First-principles data

Crystal & Symmetry & System & Method & Remark & Highest zone-center phonon frequency [cm-1] \\
\hline
trigonal Hg$_{2}$SeTe & P3m1 & uniaxial strain ∥ [1$\bar{1}$00]: +0.75% & PET-OMAD-S (machine-learned potential) & without LO-TO splitting & 168 \\